Calculated properties

K5NaO2Br2 in Amm2 was studied in HSE06, where its computed band gap equals 2.5 eV.